Simulation summary

When the reaction Al (adatom) + Sb (top layer) → Al (top layer) + Sb (adatom) (incorporation of an adatom) on clean Si(001)-2×1, with its top layer of Sb (2.36 nm² cell) is calculated with r2SCAN+rVV10 (remark: not checked against measurements), the incorporation energy (negative if favourable) is 0.03 eV. We ran r2SCAN+rVV10 on the reaction As (adatom) + Si (top layer) → As (top layer) + Si (adatom) (incorporation of an adatom) on clean silicon (001) surface with a 2×1 reconstruction (2.36 nm² surface cell) (remark: not checked against measurements) and found that its energy change on incorporation (negative if favorable) is -0.40 eV. We ran r2SCAN+rVV10 on the reaction As (adatom) + Sb (top layer) → As (top layer) + Sb (adatom) (incorporation of an adatom) on clean Si(001)-2×1, with its top layer of Sb (2.36 nm² cell) (remark: not checked against measurements) and found that its energy change on incorporation (negative if favorable) is -0.52 eV. We ran RPBE//r2SCAN+rVV10 on the reaction Ga (adatom) + In (top layer) → Ga (top layer) + In (adatom) (incorporation of an adatom) on clean InN (11-20) (1.40 nm² surface cell) (remark: not checked against measurements; includes a rearrangement of the surface) and found that its energy change on incorporation (negative if favorable) is -1.17 eV. When the reaction Sn (adatom) + Ge (top layer) → Sn (top layer) + Ge (adatom) (incorporation of an adatom) on clean germanium (001) surface with a 2×1 reconstruction (2.56 nm² surface cell) is calculated with rev-vdW-DF2//r2SCAN+rVV10 (remark: not checked against measurements), the energy change on incorporation (negative if favorable) is 0.13 eV. When the reaction Be (adatom) + Ga (top layer) → Be (top layer) + Ga (adatom) (incorporation of an adatom) on clean GaN (11-20) (1.14 nm² surface cell) is calculated with r2SCAN+rVV10 (remark: not checked against measurements), the energy change on incorporation (negative if favorable) is -1.82 eV. When the reaction Bi (adatom) + Si (top layer) → Bi (top layer) + Si (adatom) (incorporation of an adatom) on adsorbate-free Si(001)-(2×1) strained biaxially by +1.5% in the surface plane (2.44 nm² surface cell) is calculated with HSE06-D3(BJ)//r2SCAN+rVV10 (remark: not checked against measurements; includes a change in the dimers' buckling and spins; includes a rearrangement of the surface), the energy change on incorporation (negative if favorable) is -0.13 eV. We ran r2SCAN+rVV10 on the reaction Sn (adatom) + Sb (top layer) → Sn (top layer) + Sb (adatom) (incorporation of an adatom) on clean Si(001)-2×1, with its top layer of Sb (2.36 nm² cell) (remark: not checked against measurements; includes a rearrangement of the surface) and found that its incorporation energy (negative if favourable) is 0.63 eV. When the reaction As (adatom) + Ge (top layer) → As (top layer) + Ge (adatom) (incorporation of an adatom) on clean germanium (001) surface with a 2×1 reconstruction (2.56 nm² surface cell) is calculated with r2SCAN+rVV10 (remark: not checked against measurements), the energy change on incorporation (negative if favorable) is -0.28 eV. We ran r2SCAN+rVV10 on the reaction C (adatom) + Sb (top layer) → C (top layer) + Sb (adatom) (incorporation of an adatom) on clean Si(001)-2×1, with its top layer of Sb (2.36 nm² cell) (remark: not checked against measurements; a structure isn't fully relaxed; includes a rearrangement of the surface) and found that its energy change on incorporation (negative if favorable) is -2.18 eV. When the reaction Ga (adatom) + Al (top layer) → Ga (top layer) + Al (adatom) (incorporation of an adatom) on clean AlAs(110) (1.36 nm² cell) is calculated with rev-vdW-DF2//r2SCAN+rVV10 (remark: not checked against measurements; includes a rearrangement of the surface), the energy change on incorporation (negative if favorable) is 0.72 eV. When the reaction Te (adatom) + Si (top layer) → Te (top layer) + Si (adatom) (incorporation of an adatom) on clean silicon (001) surface with a 2×1 reconstruction (2.36 nm² surface cell) is calculated with HSE06-D3(BJ)//r2SCAN+rVV10 (remark: not checked against measurements), the energy change on incorporation (negative if favorable) is 0.40 eV. When the reaction In (adatom) + Al (top layer) → In (top layer) + Al (adatom) (incorporation of an adatom) on clean AlN (10-10) (1.23 nm² surface cell) is calculated with RPBE//r2SCAN+rVV10 (remark: not checked against measurements; includes a rearrangement of the surface), the energy change on incorporation (negative if favorable) is 2.11 eV. When the reaction Al (adatom) + Si (top layer) → Al (top layer) + Si (adatom) (incorporation of an adatom) on adsorbate-free Si(001)-(2×1) strained biaxially by +1.5% in the surface plane (2.44 nm² surface cell) is calculated with r2SCAN+rVV10 (remark: not checked against measurements; includes a change in the dimers' buckling and spins), the energy change on incorporation (negative if favorable) is -0.16 eV. We ran rev-vdW-DF2//r2SCAN+rVV10 on the reaction Mg (adatom) + In (top layer) → Mg (top layer) + In (adatom) (incorporation of an adatom) on clean InN (11-20) (1.40 nm² surface cell) (remark: not checked against measurements) and found that its energy change on incorporation (negative if favorable) is -1.23 eV. When the reaction C (adatom) + Si (top layer) → C (top layer) + Si (adatom) (incorporation of an adatom) on clean silicon (001) surface with a 2×1 reconstruction (2.36 nm² surface cell) is calculated with r2SCAN+rVV10 (remark: not checked against measurements), the energy change on incorporation (negative if favorable) is -0.66 eV. We ran r2SCAN+rVV10 on the reaction Al (adatom) + Ge (top layer) → Al (top layer) + Ge (adatom) (incorporation of an adatom) on clean germanium (001) surface with a 2×1 reconstruction (2.56 nm² surface cell) (remark: not checked against measurements) and found that its energy change on incorporation (negative if favorable) is -0.14 eV. We ran HSE06-D3(BJ)//r2SCAN+rVV10 on the reaction In (adatom) + Ga (top layer) → In (top layer) + Ga (adatom) (incorporation of an adatom) on clean GaAs (110) (1.35 nm² surface cell) (remark: not checked against measurements) and found that its energy change on incorporation (negative if favorable) is 0.39 eV. When the reaction Si (adatom) + Ge (top layer) → Si (top layer) + Ge (adatom) (incorporation of an adatom) on clean Ge(001)-2×1 (2.56 nm² cell) is calculated with r2SCAN+rVV10 (remark: not checked against measurements), the energy change on incorporation (negative if favorable) is -0.28 eV. When the reaction Zn (adatom) + Al (top layer) → Zn (top layer) + Al (adatom) (incorporation of an adatom) on clean AlN (11-20) (1.07 nm² surface cell) is calculated with RPBE//r2SCAN+rVV10 (remark: not checked against measurements), the energy change on incorporation (negative if favorable) is 1.97 eV. We ran RPBE//r2SCAN+rVV10 on the reaction Sb (adatom) + As (top layer) → Sb (top layer) + As (adatom) (incorporation of an adatom) on clean GaAs (110) (1.35 nm² surface cell) (remark: not checked against measurements) and found that its energy change on incorporation (negative if favorable) is 0.23 eV. We ran ωB97M-V//r2SCAN+rVV10 on the reaction Mg (adatom) + Ga (top layer) → Mg (top layer) + Ga (adatom) (incorporation of an adatom) on clean GaN(11-20) (1.14 nm² cell) (remark: not checked against measurements) and found that its energy change on incorporation (negative if favorable) is -0.83 eV.